[PBEsol ΔSCF on r²SCAN+rVV10 geometries] amorphous SiO2 with a surface OH density of 4.1 nm⁻², C atom (in C2H8N, which has no bond to the surface; bonded to 3 H and N; one of 2 alike) of reacted HNMe2 (turned into C2H8N (with H from the slab, with no bond to the surface)), adsorption density 0.69 nm⁻² (remark: not checked against measurements; one small patch, and a learned potential made the glass; the surface is metastable, as it has a lower form; other products may be lower): core-level C 1s binding-energy shift (relative to C bonded to 3 H and N in gaseous HNMe2) = 0.72 eV